formula; system; functional; remark; result
amorphous InZnO_x (In/Zn = 1/1); "Zn atom (neighbours O at 1.97, 1.99, 2.17 and 2.24 Å; H at 1.68 Å; nearest metal Zn at 2.83 Å; 1.68 Å from the defect) at interstitial H (charge -1; as H on metal; nearest metals Zn at 1.7 Å, In at 1.8 Å, Zn at 2.7 Å, Zn at 2.8 Å and Zn at 2.8 Å)"; HSE06 ΔSCF on r2SCAN geometries; "not checked against measurements; a learned potential made the glass; usually not the lowest form at this charge; without the cell's charged background, about 0.2 eV higher per unit of positive charge"; Zn 2p core-level binding energy shift relative to the Zn average in the defect-free film 0.14 eV
reduced-density amorphous InGaZnO4 (ρ = 5.24 g cm⁻³); "Zn atom (with a share of the trapped electrons; neighbours O at 1.91 and 2.03 Å; nearest metal Ga at 2.51 Å; 1.72 Å from the defect) at an O vacancy (charge 0; the missing O was bonded to 2 In, 1 Ga and 1 Zn; nearest metals Ga at 1.6 Å, Zn at 1.7 Å, In at 2.5 Å, In at 3.2 Å and Ga at 3.8 Å)"; r2SCAN ΔSCF; "not checked against measurements; a learned potential made the glass"; Zn 2p core-level binding energy shift relative to the Zn average in the defect-free film 0.16 eV
diamond cubic Si; complex of substitutional Zn and an interstitial H atom (Zn_Si–H_i), charge -1, atom: Zn with 1 H at 1.72 Å and 3 Si at 2.31 to 2.34 Å, part of the defect; HSE06 ΔSCF on r2SCAN geometries; "such values missed their lab check, which had only other elements; one k-point can split like atoms by about 0.3 eV"; Zn 2p binding energy minus that of zinc substituting for silicon in charge state -2 0.79 eV
amorphous InZnO_x (In/Zn = 1/5); "Zn atom (neighbours O at 1.89, 2.02 and 2.07 Å; H at 1.58 Å; nearest metal Zn at 2.86 Å; 1.58 Å from the defect) at interstitial H (charge -1; as H on metal; nearest metals Zn at 1.6 Å, Zn at 1.9 Å, Zn at 2.4 Å, Zn at 2.4 Å and Zn at 2.9 Å)"; HSE06 ΔSCF on r2SCAN geometries; "not checked against measurements; a learned potential made the glass; usually not the lowest form at this charge; without the cell's charged background, about 0.2 eV higher per unit of positive charge"; Zn 2p core-level binding energy shift relative to the Zn average in the defect-free film -0.05 eV
wurtzite ZnO; O-site Br (BrO), charge +1, atom: Zn with 3 O at 1.92 to 1.93 Å and 1 Br at 2.46 Å, 2.5 Å from the defect; PBEsol ΔSCF on r2SCAN geometries; such values missed their lab check, which had only other elements; Zn 2p BE shift vs. pristine crystal 0.90 eV
amorphous In-Ga-Zn-O (In:Ga:Zn = 1:3:6); "Zn atom (with a share of the trapped electrons; neighbours O at 1.94, 1.94 and 2.37 Å; nearest metal Ga at 2.36 Å; 1.82 Å from the defect) at an O vacancy holding one H (charge -1; as H on metal; the missing O was bonded to 2 Ga and 2 Zn; nearest metals Ga at 1.3 Å, Zn at 1.8 Å, Zn at 2.0 Å, Zn at 3.1 Å and Ga at 3.6 Å)"; HSE06 ΔSCF on r2SCAN geometries; "not checked against measurements; a learned potential made the glass; metals trap two of the electrons, and in HSE06 such forms are almost never as stable as charge +1; includes a lasting rearrangement of the glass; without the cell's charged background, about 0.2 eV higher per unit of positive charge"; Zn 2p core-level binding energy shift relative to the Zn average in the defect-free film 0.33 eV
a-Al2O3/a-InGaZn4O7 stack; "Zn atom (bonded to 4 O at 1.88 to 2.13 Å; 0.3 Å into the amorphous InGaZn4O7 from the interface) in a stack"; PBEsol ΔSCF on HSE06 geometries; "atoms' shifts narrowly missed their lab check; one small model of the interface"; "Zn 2p binding energy shift relative to the average inside the amorphous InGaZn4O7 0.16 eV; initial-state contribution to the Zn 2p core-level shift relative to the mean line inside the amorphous InGaZn4O7 0.09 eV; ΔBE(Zn 2p) from final-state screening (vs. a-InGaZn4O7 interior average) 0.07 eV"
amorphous In-Ga-Zn-O (In:Ga:Zn = 2:1:1); "Zn atom (neighbours O at 1.96, 2.00, 2.07, 2.14 and 2.15 Å; nearest metal In at 2.96 Å; 2.23 Å from the defect) at an O vacancy (charge +2; the missing O was bonded to 2 In, 1 Ga and 1 Zn; nearest metals Zn at 2.2 Å, Ga at 2.4 Å, In at 2.4 Å, In at 2.6 Å and Zn at 3.5 Å)"; LAK ΔSCF on r2SCAN geometries; "not checked against measurements; a learned potential made the glass; without the cell's charged background, about 0.2 eV higher per unit of positive charge"; Zn 2p core-level binding energy shift relative to the Zn average in the defect-free film 0.23 eV
amorphous In-Ga-Zn-O (In:Ga:Zn = 1:3:2); "Zn atom (with a share of the trapped electrons; neighbours O at 1.92, 1.92 and 1.98 Å; nearest metal Ga at 2.51 Å; 4.36 Å from the defect) at an O vacancy holding one H (charge -1; as H on metal; the missing O was bonded to 2 In, 1 Ga and 1 Zn; nearest metals In at 2.0 Å, In at 2.2 Å, Ga at 2.2 Å, Zn at 2.3 Å and Ga at 3.5 Å)"; HSE06 ΔSCF on r2SCAN geometries; "not checked against measurements; a learned potential made the glass; metals trap two of the electrons, and in HSE06 such forms are almost never as stable as charge +1; without the cell's charged background, about 0.2 eV higher per unit of positive charge"; Zn 2p core-level binding energy shift relative to the Zn average in the defect-free film 0.21 eV
amorphous In-Ga-Zn oxide (In:Ga:Zn = 1:2:1); "Zn atom (neighbours O at 2.06, 2.10, 2.12 and 2.41 Å; H at 1.55 Å; nearest metal In at 2.88 Å; 1.55 Å from the defect) at interstitial H (charge -1; as H on metal; nearest metals Zn at 1.5 Å, Ga at 2.1 Å, In at 3.3 Å, Zn at 3.4 Å and Ga at 3.5 Å)"; HSE06 ΔSCF on r2SCAN geometries; "not checked against measurements; a learned potential made the glass; usually not the lowest form at this charge; includes a lasting rearrangement of the glass; without the cell's charged background, about 0.2 eV higher per unit of positive charge"; Zn 2p core-level binding energy shift relative to the Zn average in the defect-free film 0.14 eV
amorphous In-Ga-Zn oxide (In:Ga:Zn = 1:1:4); "Zn atom (with a share of the trapped electrons; neighbours O at 2.04, 2.11, 2.29 and 2.44 Å; nearest metal Ga at 2.44 Å; 5.19 Å from the defect) at an O vacancy holding one H (charge -1; as H on metal; the missing O was bonded to 2 Ga and 1 Zn; nearest metals Ga at 1.8 Å, Zn at 1.9 Å, Ga at 2.7 Å, Ga at 3.1 Å and Ga at 3.4 Å)"; HSE06 ΔSCF on r2SCAN geometries; "not checked against measurements; a learned potential made the glass; it may ionize in a larger cell; metals trap two of the electrons, and in HSE06 such forms are almost never as stable as charge +1; without the cell's charged background, about 0.2 eV higher per unit of positive charge"; Zn 2p core-level binding energy shift relative to the Zn average in the defect-free film -0.42 eV
amorphous In-Ga-Zn-O (In:Ga:Zn = 5:1:3); "Zn atom (neighbours O at 1.96, 2.09, 2.22 and 2.29 Å; H at 1.68 Å; nearest metal Zn at 2.70 Å; 1.68 Å from the defect) at interstitial H (charge -1; as H on metal; nearest metals Zn at 1.7 Å, Zn at 1.8 Å, Zn at 1.9 Å, In at 3.3 Å and In at 3.3 Å)"; LAK ΔSCF on r2SCAN geometries; "not checked against measurements; a learned potential made the glass; usually not the lowest form at this charge; without the cell's charged background, about 0.2 eV higher per unit of positive charge"; Zn 2p core-level binding energy shift relative to the Zn average in the defect-free film 0.12 eV
amorphous In-Ga-Zn-O (In:Ga:Zn = 2:1:2); "Zn atom (with a share of the trapped electrons; neighbours O at 1.98 and 2.07 Å; nearest metal Zn at 2.41 Å; 2.55 Å from the defect) at an O vacancy holding one H (charge -1; as H on metal; the missing O was bonded to 2 In and 2 Zn; nearest metals In at 2.2 Å, In at 2.2 Å, Zn at 2.5 Å, Zn at 2.9 Å and Zn at 3.0 Å)"; LAK ΔSCF on r2SCAN geometries; "not checked against measurements; a learned potential made the glass; it may ionize in a larger cell; metals trap two of the electrons, and in HSE06 such forms are almost never as stable as charge +1; includes a lasting rearrangement of the glass; without the cell's charged background, about 0.2 eV higher per unit of positive charge"; Zn 2p core-level binding energy shift relative to the Zn average in the defect-free film 0.18 eV
amorphous In-Ga-Zn oxide (In:Ga:Zn = 3:2:1); "Zn atom (neighbours O at 1.86, 1.93 and 1.95 Å; nearest metal Ga at 2.91 Å; 2.83 Å from the defect) at an O vacancy (charge +2; the missing O was bonded to 2 In and 1 Zn; nearest metals In at 2.3 Å, In at 2.6 Å, Zn at 2.8 Å, Ga at 2.9 Å and Ga at 3.4 Å)"; r2SCAN ΔSCF; "not checked against measurements; a learned potential made the glass; without the cell's charged background, about 0.2 eV higher per unit of positive charge"; Zn 2p core-level binding energy shift relative to the Zn average in the defect-free film 0.24 eV
amorphous InZnO_x (In/Zn = 1/3); "Zn atom (neighbours O at 1.98, 2.00, 2.03 and 2.06 Å; nearest metal Zn at 2.81 Å; 2.42 Å from the defect) at interstitial H (charge +1; as a hydroxyl; nearest metals Zn at 2.4 Å, Zn at 2.4 Å, Zn at 2.4 Å, In at 2.5 Å and In at 2.7 Å)"; r2SCAN ΔSCF; "not checked against measurements; a learned potential made the glass; without the cell's charged background, about 0.2 eV higher per unit of positive charge"; Zn 2p core-level binding energy shift relative to the Zn average in the defect-free film 0.19 eV
amorphous GaZnO_x (Ga/Zn = 1/5); "Zn atom (with a share of the trapped electrons; neighbours O at 1.96 and 2.05 Å; nearest metal Zn at 2.41 Å; 4.02 Å from the defect) at interstitial H (charge -1; as a hydroxyl; nearest metals Zn at 2.4 Å, Zn at 2.4 Å, Zn at 2.6 Å, Zn at 2.6 Å and Zn at 2.7 Å)"; r2SCAN ΔSCF; "not checked against measurements; a learned potential made the glass; metals trap two of the electrons, and in HSE06 such forms are almost never as stable as charge +1; includes a lasting rearrangement of the glass; without the cell's charged background, about 0.2 eV higher per unit of positive charge"; Zn 2p core-level binding energy shift relative to the Zn average in the defect-free film 0.20 eV